{"compound": "CrKCs2Br6", "space_group": "#225", "method": "DFT-HSE06", "atomic volume [Å3/atom]": 36.5}
{"compound": "NbZrHf2N4", "space_group": "#187", "system": "(11-20) facet, 7.7 Å film", "method": "DFT-HSE06", "calculated E_gap [eV]": 0.00}
{"compound": "Zn4CdMgO6", "space_group": "#6", "method": "HISS", "calculated widest gap in the density of states around E_F [eV]": 3.129, "calculated E_LUMO − E_HOMO [eV]": 3.129}
{"compound": "PdRhIr", "space_group": "#164", "system": "(10-10) facet, 7.0 Å film", "method": "DFT-PBEsol", "work function [eV]": 5.19}
{"compound": "Co2SrPAs", "space_group": "#107", "system": "(100) facet, 7.6 Å film", "method": "DFT-r2SCAN", "density of states within about 0.2 eV of the Fermi energy [states/eV per atom]": 0.459, "maximum local spin moment [Bohr magnetons]": 0.809}
{"compound": "Ni2AuIn4", "space_group": "R-3m", "method": "DFT-PBEsol", "elastic stiffness c33 [GPa]": 140.1, "elastic stiffness c44 [GPa]": 46.25, "Poisson's ratio ν_H in the Hill approximation": 0.364, "polycrystalline P-wave velocity [km s⁻¹]": 3.751, "polycrystalline transverse sound velocity [km s⁻¹]": 1.737, "θ_D^el [K]": 217.0}
{"compound": "Ni4PdFe", "space_group": "#12", "system": "(100) facet, 15.1 Å film", "method": "DFT-r2SCAN", "work function [eV]": 4.40}
{"compound": "Ti2ZrHf2S10", "space_group": "#12", "system": "free-standing 2D crystal, 2 layers", "method": "DFT (LDA)", "calculated lowest direct bandgap [eV]": 0.396}
{"compound": "Pd6Ag7Hg", "space_group": "C2", "method": "PET-MAD-S 1.6 (machine-learned potential)", "θ_D^el [K]": 239.9}
{"compound": "MgRbSb", "space_group": "#129", "system": "(100) facet, 7.3 Å film", "method": "HSEsol+SOC", "calculated lowest direct bandgap [eV]": 1.192}
{"compound": "BaBiO3", "space_group": "P-1", "system": "Se substituting for Bi (site 2 of 2), 1 in 6", "method": "OFR2", "remark": "doubtful: it includes the strain energy of another functional's geometry", "ΔE_sub [eV]": 1.49}
{"compound": "Mg2ScZn", "space_group": "P4mm", "system": "(110) surface, 17.8 Å film", "method": "DFT-PBEsol", "specific surface energy [J m-2]": 0.98}